Computed values

Within GGA-PBE, a (11-20) slab of rhombohedral ZnSiN2 in R-3m, no. 166 (5.7 Å thick film) is found to have an E_vac − E_VBM of 5.39 eV.